Q: What does GGA-PBEsol give for LaB$_{6}$ (lanthanum hexaboride) in Pm$\bar{3}$m, no. 221?
A: The 300 K nanowire resistivity for a square cross section 8 nm on a side is 29.4 μΩ·cm.